Relaxed structures from a DFT study of Ta(NtBu)(NEt2)3 adsorbed on bare GaN(10-10)

They can include metastable forms and reference structures, such as a clean host or a free molecule. Learned potentials proposed many of the starting structures, and made any amorphous part.

A slab (C16Ga88H39N92Ta), relaxed in r2SCAN+rVV10 with the first 88 atoms held:
236
Lattice="14.069 0 0 -4.8031 12.853 0 0 0 33" pbc="T T F"
N 3.445 1.013 5
N 9.403 2.182 5
N 1.293 3.35 5
N 7.251 4.519 5
N -0.86 5.687 5
N 5.099 6.856 5
N 11.057 8.024 5
N 2.946 9.193 5
N 8.905 10.361 5
N 0.794 11.529 5
N 6.753 12.698 5
Ga 12.874 1.059 5.248
Ga 4.763 2.227 5.248
Ga 10.721 3.396 5.248
Ga 2.611 4.564 5.248
Ga 8.569 5.732 5.248
Ga 0.458 6.901 5.248
Ga 6.417 8.069 5.248
Ga -1.694 9.238 5.248
Ga 4.264 10.406 5.248
Ga -3.846 11.575 5.248
Ga 2.112 12.743 5.248
Ga 10.024 0.594 5.796
Ga 1.913 1.762 5.796
Ga 7.872 2.93 5.796
Ga -0.239 4.099 5.796
Ga 5.719 5.267 5.796
Ga -2.392 6.436 5.796
Ga 3.567 7.604 5.796
Ga 9.525 8.773 5.796
Ga 1.415 9.941 5.796
Ga 7.373 11.11 5.796
Ga -0.738 12.278 5.796
N 0.483 0.445 5.881
N 6.441 1.613 5.881
N 12.4 2.782 5.881
N 4.289 3.95 5.881
N 10.247 5.119 5.881
N 2.137 6.287 5.881
N 8.095 7.455 5.881
N -0.016 8.624 5.881
N 5.943 9.793 5.881
N -2.168 10.961 5.881
N 3.791 12.129 5.881
N 10.475 1.009 7.729
N 2.364 2.178 7.729
N 8.323 3.346 7.729
N 0.212 4.514 7.729
N 6.17 5.683 7.729
N -1.94 6.851 7.729
N 4.018 8.02 7.729
N 9.976 9.188 7.729
N 1.866 10.357 7.729
N 7.824 11.525 7.729
N -0.287 12.694 7.729
Ga 5.942 1.153 7.779
Ga 11.9 2.322 7.779
Ga 3.789 3.49 7.779
Ga 9.748 4.659 7.779
Ga 1.637 5.827 7.779
Ga 7.595 6.995 7.779
Ga -0.515 8.164 7.779
Ga 5.443 9.332 7.779
Ga -2.667 10.501 7.779
Ga 3.291 11.669 7.779
Ga 9.249 12.838 7.779
N 7.502 0.431 8.649
Ga 2.98 0.585 8.622
N 13.46 1.599 8.649
Ga 8.939 1.754 8.622
N 5.35 2.768 8.649
Ga 0.828 2.922 8.622
N 11.308 3.936 8.649
Ga 6.787 4.091 8.622
N 3.197 5.104 8.649
Ga -1.324 5.259 8.622
N 9.156 6.273 8.649
Ga 4.634 6.428 8.622
N 1.045 7.441 8.649
Ga 10.592 7.596 8.622
N 7.003 8.61 8.649
Ga 2.482 8.765 8.622
N -1.107 9.778 8.649
Ga 8.44 9.933 8.622
N 4.851 10.947 8.649
Ga 0.33 11.101 8.622
N -3.26 12.115 8.649
Ga 6.288 12.27 8.622
N 3.449 1.013 10.478
Ga 12.986 1.167 10.505
N 9.406 2.182 10.483
Ga 4.888 2.338 10.506
N 1.293 3.353 10.478
Ga 10.838 3.509 10.508
N 7.245 4.529 10.486
Ga 2.736 4.675 10.505
N -0.861 5.691 10.479
Ga 8.679 5.849 10.513
N 5.1 6.857 10.476
Ga 0.583 7.011 10.504
N 11.042 8.032 10.488
Ga 6.527 8.175 10.498
N 2.958 9.183 10.486
Ga -1.579 9.344 10.502
N 8.907 10.365 10.471
Ga 4.391 10.508 10.514
N 0.8 11.529 10.479
Ga -3.73 11.685 10.499
N 6.758 12.685 10.488
Ga 2.238 12.851 10.508
Ga 10.003 0.565 11.349
Ga 1.888 1.74 11.341
Ga 7.843 2.912 11.344
Ga -0.266 4.076 11.345
Ga 11.647 6.416 11.339
Ga 1.395 9.911 11.341
Ga -0.762 12.251 11.341
N 0.459 0.427 11.391
N 6.426 1.59 11.4
N 12.374 2.764 11.404
N 4.272 3.926 11.384
N 10.219 5.104 11.406
Ga 5.677 5.259 11.384
N 2.115 6.267 11.385
N 8.06 7.455 11.423
Ga 3.555 7.563 11.384
N -0.038 8.605 11.39
Ga 9.484 8.776 11.379
N 5.937 9.757 11.423
N -2.192 10.941 11.391
Ga 7.369 11.071 11.382
N 3.775 12.105 11.402
N 2.391 2.201 13.232
N 8.347 3.364 13.25
N 0.236 4.538 13.24
N 6.178 5.713 13.25
N -1.921 6.871 13.24
N 1.884 10.376 13.243
N 7.848 11.505 13.248
N -0.265 12.71 13.24
Ga 14.067 0.001 13.301
N 10.499 1.026 13.254
Ga 5.969 1.176 13.329
Ga 11.924 2.351 13.334
Ga 3.821 3.542 13.31
Ga 9.769 4.686 13.332
Ga 1.703 5.842 13.308
Ga 7.602 7.013 13.301
N 4.046 8.027 13.256
Ga -0.483 8.184 13.313
N 9.954 9.217 13.258
Ga 5.454 9.35 13.313
Ga -2.655 10.515 13.301
Ga 3.322 11.684 13.33
Ga 2.858 0.479 13.85
Ga 10.474 7.504 13.847
Ga 8.815 1.637 13.872
Ga 0.716 2.815 13.861
Ga 6.656 3.989 13.854
Ga -1.44 5.149 13.867
Ga 2.373 8.65 13.86
Ga 0.203 10.983 13.86
Ga 6.181 12.152 13.874
N 7.501 0.42 14.137
N 13.465 1.597 14.122
N 5.347 2.763 14.12
N 11.303 3.943 14.146
N 3.219 5.111 14.096
N 9.144 6.291 14.129
N 1.048 7.435 14.106
N -1.118 9.77 14.109
N 4.856 10.935 14.128
N -3.265 12.116 14.107
Ga 4.575 6.386 14.172
Ga 8.411 9.92 14.204
N 6.969 8.584 14.293
H 7.668 12.772 15.554
H 4.934 4.643 15.985
H 2.026 6.477 16.039
H 10.037 8.458 16.01
H -2.836 10.843 15.994
N 5.141 6.765 16.082
H 6.584 5.242 16.179
N 8.577 9.963 16.178
H 6.425 11.611 16.243
H 8.868 6.426 16.305
Ta 6.764 8.387 16.43
C 7.343 12.178 16.418
C 5.547 5.385 16.514
H 3.654 8.177 16.496
C 9.825 9.311 16.673
H 3.392 10.604 16.721
C -2.99 10.162 16.828
H 9.401 11.816 16.756
H 2.925 5.226 16.872
C 2.688 6.287 16.88
C 3.929 7.181 16.861
H -2.124 9.501 16.883
C 8.465 11.267 16.88
H 4.547 11.91 16.852
H 11.925 0.074 17.181
C 8.837 6.453 17.403
N 5.734 9.436 17.432
C 3.98 11.185 17.433
H 9.685 4.505 17.498
H 7.927 4.466 17.574
H 9.602 8.866 17.64
H 9.797 6.883 17.716
H 2.137 6.511 17.8
N 7.742 7.348 17.815
H -3.029 10.745 17.75
C 8.807 5.012 17.906
H 4.265 7.33 17.883
H 8.348 11.055 17.949
C 5.456 5.062 17.998
H 3.296 11.729 18.089
H 5.835 4.049 18.152
C 4.876 10.263 18.267
H 4.427 5.074 18.351
H 6.042 5.741 18.609
H 3.151 8.943 18.591
H 6.432 11.739 18.682
H 8.861 4.942 18.994
C 3.955 9.408 19.16
C 5.756 11.084 19.222
C 7.607 7.487 19.268
H 6.638 7.945 19.467
H 8.681 9.346 19.59
H 7.592 6.493 19.729
H 4.516 8.63 19.682
H 9.694 7.904 19.764
C 8.698 8.313 19.941
H 3.498 10.056 19.91
H 6.349 10.42 19.854
H 5.126 11.701 19.866
H 8.534 8.32 21.021

A slab (C16Ga88H39N92Ta), relaxed in r2SCAN+rVV10 with the first 88 atoms held:
236
Lattice="14.069 0 0 -4.8031 12.853 0 0 0 33" pbc="T T F"
N 3.445 1.013 5
N 9.403 2.182 5
N 1.293 3.35 5
N 7.251 4.519 5
N -0.86 5.687 5
N 5.099 6.856 5
N 11.057 8.024 5
N 2.946 9.193 5
N 8.905 10.361 5
N 0.794 11.529 5
N 6.753 12.698 5
Ga 12.874 1.059 5.248
Ga 4.763 2.227 5.248
Ga 10.721 3.396 5.248
Ga 2.611 4.564 5.248
Ga 8.569 5.732 5.248
Ga 0.458 6.901 5.248
Ga 6.417 8.069 5.248
Ga -1.694 9.238 5.248
Ga 4.264 10.406 5.248
Ga -3.846 11.575 5.248
Ga 2.112 12.743 5.248
Ga 10.024 0.594 5.796
Ga 1.913 1.762 5.796
Ga 7.872 2.93 5.796
Ga -0.239 4.099 5.796
Ga 5.719 5.267 5.796
Ga -2.392 6.436 5.796
Ga 3.567 7.604 5.796
Ga 9.525 8.773 5.796
Ga 1.415 9.941 5.796
Ga 7.373 11.11 5.796
Ga -0.738 12.278 5.796
N 0.483 0.445 5.881
N 6.441 1.613 5.881
N 12.4 2.782 5.881
N 4.289 3.95 5.881
N 10.247 5.119 5.881
N 2.137 6.287 5.881
N 8.095 7.455 5.881
N -0.016 8.624 5.881
N 5.943 9.793 5.881
N -2.168 10.961 5.881
N 3.791 12.129 5.881
N 10.475 1.009 7.729
N 2.364 2.178 7.729
N 8.323 3.346 7.729
N 0.212 4.514 7.729
N 6.17 5.683 7.729
N -1.94 6.851 7.729
N 4.018 8.02 7.729
N 9.976 9.188 7.729
N 1.866 10.357 7.729
N 7.824 11.525 7.729
N -0.287 12.694 7.729
Ga 5.942 1.153 7.779
Ga 11.9 2.322 7.779
Ga 3.789 3.49 7.779
Ga 9.748 4.659 7.779
Ga 1.637 5.827 7.779
Ga 7.595 6.995 7.779
Ga -0.515 8.164 7.779
Ga 5.443 9.332 7.779
Ga -2.667 10.501 7.779
Ga 3.291 11.669 7.779
Ga 9.249 12.838 7.779
N 7.502 0.431 8.649
Ga 2.98 0.585 8.622
N 13.46 1.599 8.649
Ga 8.939 1.754 8.622
N 5.35 2.768 8.649
Ga 0.828 2.922 8.622
N 11.308 3.936 8.649
Ga 6.787 4.091 8.622
N 3.197 5.104 8.649
Ga -1.324 5.259 8.622
N 9.156 6.273 8.649
Ga 4.634 6.428 8.622
N 1.045 7.441 8.649
Ga 10.592 7.596 8.622
N 7.003 8.61 8.649
Ga 2.482 8.765 8.622
N -1.107 9.778 8.649
Ga 8.44 9.933 8.622
N 4.851 10.947 8.649
Ga 0.33 11.101 8.622
N -3.26 12.115 8.649
Ga 6.288 12.27 8.622
Ga 7.025 0.006 10.51
N 3.447 1.014 10.478
Ga 12.995 1.172 10.503
N 9.386 2.192 10.49
Ga 4.874 2.333 10.498
N 1.306 3.341 10.487
Ga 10.836 3.502 10.502
N 7.252 4.522 10.48
Ga 2.736 4.666 10.514
N -0.851 5.686 10.479
Ga 8.688 5.841 10.501
N 5.103 6.842 10.491
Ga 0.586 7.008 10.511
N 11.062 8.023 10.478
Ga 6.528 8.179 10.502
N 2.946 9.192 10.482
Ga -1.568 9.348 10.506
N 8.904 10.364 10.476
Ga 4.379 10.518 10.502
N 0.785 11.541 10.489
Ga -3.723 11.686 10.503
N 6.75 12.705 10.477
Ga 9.991 0.575 11.34
Ga -0.257 4.069 11.343
Ga 11.656 6.407 11.341
Ga 3.544 7.578 11.348
Ga 9.498 8.75 11.338
Ga 1.384 9.925 11.347
Ga 7.342 11.088 11.34
N 0.46 0.427 11.377
N 6.405 1.61 11.415
Ga 1.903 1.719 11.387
N 12.376 2.767 11.391
Ga 7.829 2.93 11.387
N 4.282 3.919 11.427
N 10.226 5.097 11.391
Ga 5.715 5.231 11.389
N 2.124 6.259 11.415
N 8.069 7.437 11.384
N -0.03 8.6 11.401
N 5.914 9.774 11.394
N -2.185 10.938 11.381
N 3.765 12.112 11.392
Ga -0.781 12.271 11.392
N 10.493 1.032 13.239
N 0.237 4.535 13.249
N -1.908 6.867 13.239
N 10.006 9.216 13.224
N 1.887 10.377 13.247
N 7.84 11.554 13.23
Ga 0.032 0.006 13.291
Ga 5.954 1.153 13.295
N 2.394 2.176 13.259
Ga 11.928 2.345 13.315
N 8.307 3.38 13.271
Ga 3.798 3.499 13.305
Ga 9.768 4.675 13.305
N 6.194 5.671 13.276
Ga 1.67 5.844 13.345
Ga 7.611 7.023 13.295
N 4.04 8.04 13.252
Ga -0.482 8.19 13.332
Ga 5.469 9.367 13.325
Ga -2.637 10.554 13.301
Ga 3.318 11.695 13.312
N -0.293 12.722 13.271
Ga 10.484 7.499 13.84
Ga 8.819 1.661 13.855
Ga 0.717 2.801 13.858
Ga -1.448 5.141 13.866
Ga 4.526 6.319 13.87
Ga 2.36 8.658 13.877
Ga 8.332 9.836 13.852
Ga 0.202 11.003 13.876
Ga 6.168 12.163 13.866
N 7.502 0.442 14.09
N 13.457 1.595 14.096
N 11.298 3.932 14.123
N 9.164 6.286 14.075
N 1.05 7.435 14.146
N 7.011 8.62 14.099
N -1.112 9.777 14.118
N 4.844 10.952 14.137
N -3.268 12.113 14.085
Ga 2.901 0.523 14.203
Ga 6.77 4.075 14.214
N 3.214 5.088 14.161
N 5.323 2.732 14.252
H 7.803 6.697 15.915
H 2.11 11.775 15.985
H 0.647 0.226 16.075
N 3.353 1.008 16.1
H 1.982 2.572 16.14
H 9.473 5.14 16.078
N 6.831 4.151 16.185
H -2.679 11.305 16.17
H -0.202 12.23 16.232
H 8.363 2.768 16.284
H 5.325 5.565 16.328
H 8.872 0.532 16.416
Ta 5.206 2.45 16.351
H 3.28 4.612 16.544
C 2.171 1.662 16.732
H 6.461 7.534 16.673
C 8.064 3.658 16.845
C 6.297 5.383 16.807
C 7.121 6.67 16.762
C -1.045 12.608 16.814
C 0.859 0.894 16.906
H 0.043 1.616 16.962
C 9.271 4.576 16.987
C -2.032 11.461 17.031
N 6.293 1.254 17.091
C 2.074 11.694 17.074
H 10.145 3.954 17.196
H -1.447 10.55 17.177
H 2.863 11.007 17.387
H 1.121 11.277 17.397
C 8.637 0.521 17.482
C 3.313 4.414 17.625
C 7.141 0.231 17.684
H 2.48 2.018 17.713
H 7.714 6.795 17.667
H 4.183 0.039 17.782
H 0.863 0.32 17.831
H 7.778 3.289 17.837
H 6.062 5.141 17.846
H 9.155 5.276 17.813
H 8.939 1.46 17.94
N 4.364 3.412 17.883
H 2.333 3.985 17.869
H -2.643 11.61 17.92
H 4.414 12.571 17.941
H 2.59 6.381 18.015
H 4.336 6.274 18.22
C 3.399 5.742 18.375
C 6.864 0.178 19.193
C 4.677 3.226 19.299
H 5.803 0.012 19.388
H 5.551 2.58 19.36
H 3.258 5.611 19.449
H 7.164 1.113 19.672
H 4.964 4.191 19.739
H 2.628 12.217 19.652
H 3.305 1.614 19.772
C 3.543 2.622 20.12
H 2.633 3.223 20.068
H 3.837 2.556 21.169

A slab (C16Ga88H39N92Ta), relaxed in r2SCAN+rVV10 with the first 88 atoms held:
236
Lattice="14.069 0 0 -4.8031 12.853 0 0 0 33" pbc="T T F"
N 3.445 1.013 5
N 9.403 2.182 5
N 1.293 3.35 5
N 7.251 4.519 5
N -0.86 5.687 5
N 5.099 6.856 5
N 11.057 8.024 5
N 2.946 9.193 5
N 8.905 10.361 5
N 0.794 11.529 5
N 6.753 12.698 5
Ga 12.874 1.059 5.248
Ga 4.763 2.227 5.248
Ga 10.721 3.396 5.248
Ga 2.611 4.564 5.248
Ga 8.569 5.732 5.248
Ga 0.458 6.901 5.248
Ga 6.417 8.069 5.248
Ga -1.694 9.238 5.248
Ga 4.264 10.406 5.248
Ga -3.846 11.575 5.248
Ga 2.112 12.743 5.248
Ga 10.024 0.594 5.796
Ga 1.913 1.762 5.796
Ga 7.872 2.93 5.796
Ga -0.239 4.099 5.796
Ga 5.719 5.267 5.796
Ga -2.392 6.436 5.796
Ga 3.567 7.604 5.796
Ga 9.525 8.773 5.796
Ga 1.415 9.941 5.796
Ga 7.373 11.11 5.796
Ga -0.738 12.278 5.796
N 0.483 0.445 5.881
N 6.441 1.613 5.881
N 12.4 2.782 5.881
N 4.289 3.95 5.881
N 10.247 5.119 5.881
N 2.137 6.287 5.881
N 8.095 7.455 5.881
N -0.016 8.624 5.881
N 5.943 9.793 5.881
N -2.168 10.961 5.881
N 3.791 12.129 5.881
N 10.475 1.009 7.729
N 2.364 2.178 7.729
N 8.323 3.346 7.729
N 0.212 4.514 7.729
N 6.17 5.683 7.729
N -1.94 6.851 7.729
N 4.018 8.02 7.729
N 9.976 9.188 7.729
N 1.866 10.357 7.729
N 7.824 11.525 7.729
N -0.287 12.694 7.729
Ga 5.942 1.153 7.779
Ga 11.9 2.322 7.779
Ga 3.789 3.49 7.779
Ga 9.748 4.659 7.779
Ga 1.637 5.827 7.779
Ga 7.595 6.995 7.779
Ga -0.515 8.164 7.779
Ga 5.443 9.332 7.779
Ga -2.667 10.501 7.779
Ga 3.291 11.669 7.779
Ga 9.249 12.838 7.779
N 7.502 0.431 8.649
Ga 2.98 0.585 8.622
N 13.46 1.599 8.649
Ga 8.939 1.754 8.622
N 5.35 2.768 8.649
Ga 0.828 2.922 8.622
N 11.308 3.936 8.649
Ga 6.787 4.091 8.622
N 3.197 5.104 8.649
Ga -1.324 5.259 8.622
N 9.156 6.273 8.649
Ga 4.634 6.428 8.622
N 1.045 7.441 8.649
Ga 10.592 7.596 8.622
N 7.003 8.61 8.649
Ga 2.482 8.765 8.622
N -1.107 9.778 8.649
Ga 8.44 9.933 8.622
N 4.851 10.947 8.649
Ga 0.33 11.101 8.622
N -3.26 12.115 8.649
Ga 6.288 12.27 8.622
N 3.446 1.001 10.477
Ga 12.996 1.169 10.51
N 9.403 2.19 10.479
Ga 4.863 2.335 10.48
N 1.302 3.349 10.482
Ga 10.845 3.508 10.504
N 7.254 4.53 10.471
Ga 2.747 4.668 10.522
N -0.85 5.686 10.481
Ga 8.688 5.851 10.504
N 5.099 6.845 10.491
Ga 0.59 7.014 10.514
N 11.056 8.023 10.479
Ga 6.523 8.181 10.51
N 2.937 9.201 10.491
Ga -1.569 9.342 10.507
N 8.897 10.364 10.481
Ga 4.367 10.523 10.522
N 0.798 11.529 10.471
Ga -3.728 11.682 10.507
N 6.75 12.701 10.484
Ga 2.229 12.838 10.484
Ga 9.995 0.579 11.341
N 6.436 1.609 11.332
Ga 1.892 1.732 11.348
Ga 11.66 6.415 11.347
Ga 9.5 8.752 11.348
Ga 7.339 11.084 11.349
N 0.46 0.423 11.405
N 12.379 2.761 11.406
Ga 7.851 2.941 11.355
N 4.285 3.903 11.435
Ga -0.257 4.074 11.35
N 10.23 5.102 11.39
Ga 5.709 5.229 11.384
N 2.127 6.258 11.406
N 8.066 7.443 11.397
Ga 3.542 7.586 11.358
N -0.032 8.604 11.395
N 5.907 9.78 11.417
Ga 1.375 9.938 11.399
N -2.203 10.926 11.388
N 3.752 12.134 11.444
Ga -0.771 12.215 11.355
Ga 5.898 1.165 13.119
N 10.484 1.026 13.247
N 8.327 3.376 13.23
N -1.91 6.877 13.241
N 10.002 9.216 13.241
N -0.28 12.687 13.192
N 2.389 2.19 13.251
Ga 11.93 2.352 13.335
N 0.236 4.523 13.253
Ga 9.772 4.687 13.305
N 6.189 5.657 13.256
Ga 1.678 5.838 13.336
Ga 7.602 7.009 13.311
N 4.037 8.036 13.265
Ga -0.476 8.224 13.331
N 1.874 10.397 13.261
Ga -2.595 10.514 13.334
N 7.838 11.541 13.251
Ga -4.788 12.851 13.336
Ga 3.854 3.472 13.362
Ga 5.451 9.366 13.351
Ga 3.279 11.703 13.362
Ga 2.867 0.454 13.85
Ga 8.841 1.692 13.861
Ga 0.709 2.799 13.879
Ga -1.442 5.156 13.87
Ga 4.524 6.31 13.884
Ga 10.48 7.492 13.856
Ga 2.352 8.672 13.895
Ga 8.323 9.812 13.869
Ga 6.167 12.158 13.879
N 13.453 1.587 14.141
N 11.3 3.941 14.133
N 3.218 5.071 14.144
N 9.155 6.281 14.095
N 1.047 7.424 14.118
N 6.994 8.607 14.134
N -1.073 9.799 14.129
N -3.259 12.1 14.132
N 7.411 0.536 14.185
N 5.387 2.633 14.209
Ga 6.738 4.023 14.151
N 4.827 10.972 14.172
Ga 0.286 11.087 14.2
H 6.247 6.518 15.756
H 3.116 9.484 15.859
H 3.503 1.205 16.035
Ta 6.476 1.49 16.017
H 9.053 3.942 15.956
N 0.8 11.825 15.966
H 10.411 1.056 16.079
N 6.972 3.893 16.086
H 1.35 9.15 16.079
H 2.871 11.686 16.089
H 3.048 3.623 16.177
H 4.938 4.137 16.322
H -1.271 11.895 16.306
H 8.428 6.361 16.442
H 4.642 6.365 16.527
C 2.215 9.689 16.467
C 5.706 6.109 16.614
H -0.761 9.467 16.578
C 2.012 11.214 16.556
C 8.287 4.196 16.696
C 5.832 4.58 16.75
H 10.291 2.611 16.907
H 1.725 2.719 16.929
C -0.373 11.593 16.855
C 3.588 1.671 17.029
C 2.788 2.97 17.012
N 7.891 1.183 17.076
C 10.335 1.536 17.061
H 4.693 11.804 17.072
C 8.567 5.601 17.207
N 5.012 1.768 17.349
H 2.431 9.241 17.44
C -0.625 10.185 17.387
H 8.42 3.51 17.53
H 9.618 5.631 17.509
H 6.091 6.657 17.473
H 11.259 1.308 17.596
H 2.037 11.51 17.607
H 3.099 0.968 17.713
H -0.274 12.259 17.71
C 9.123 0.974 17.818
H 5.832 4.324 17.813
H 2.91 3.537 17.937
H -1.551 10.212 17.968
C 4.593 12.327 18.025
H 7.97 5.838 18.089
H 0.167 9.847 18.057
H 3.803 11.855 18.608
H 5.531 12.213 18.574
C 5.255 2.021 18.773
H 6.249 2.458 18.872
H 4.542 2.778 19.126
C 9.02 1.613 19.213
H 8.889 2.694 19.165
H 5.915 0.056 19.389
H 4.186 0.33 19.661
C 5.171 0.8 19.682
H 8.175 1.186 19.756
H 9.93 1.41 19.783
H 5.372 1.098 20.714

The free adsorbate (C16H39N4Ta), relaxed in r2SCAN+rVV10:
60
C16H39N4Ta
Ta 0.041 -0.047 -0.009
C -1.087 3.186 1.994
C -1.908 1.969 1.55
C -2.494 1.266 2.781
C -3.046 2.422 0.628
N -1.057 1.057 0.845
H -0.267 2.87 2.641
H -1.709 3.898 2.541
H -0.66 3.69 1.126
H -3.15 1.938 3.34
H -1.692 0.933 3.443
H -3.07 0.391 2.476
H -3.641 1.562 0.314
H -2.639 2.9 -0.265
H -3.702 3.132 1.137
C 2.856 -0.318 3.136
C 1.413 -0.607 2.738
N 1.241 -0.922 1.325
C 1.96 -2.102 0.857
C 1.608 -3.39 1.593
H 3.264 0.498 2.536
H 3.499 -1.19 3.006
H 2.905 -0.028 4.187
H 0.797 0.269 2.947
H 1.021 -1.42 3.365
H 3.047 -1.94 0.895
H 1.726 -2.243 -0.208
H 1.937 -3.36 2.633
H 2.092 -4.245 1.118
H 0.528 -3.549 1.582
C -0.442 -3.622 -1.866
C -0.481 -2.112 -2.084
N -1.098 -1.365 -0.992
C -2.549 -1.494 -0.919
C -3.284 -0.665 -1.968
H 0.088 -3.865 -0.943
H 0.061 -4.117 -2.698
H -1.447 -4.039 -1.793
H -0.982 -1.889 -3.036
H 0.548 -1.749 -2.218
H -2.84 -2.548 -1.013
H -2.864 -1.174 0.076
H -4.365 -0.787 -1.87
H -3.042 0.392 -1.841
H -3.009 -0.958 -2.983
C 0.062 2.18 -3.233
C 0.751 2.324 -1.88
N 1.114 1.038 -1.297
C 2.397 0.521 -1.76
C 3.591 1.132 -1.033
H 0.695 1.65 -3.948
H -0.178 3.157 -3.658
H -0.865 1.613 -3.122
H 0.083 2.839 -1.187
H 1.644 2.955 -1.986
H 2.428 -0.567 -1.619
H 2.495 0.675 -2.844
H 3.532 0.9 0.032
H 4.532 0.738 -1.426
H 3.608 2.217 -1.143
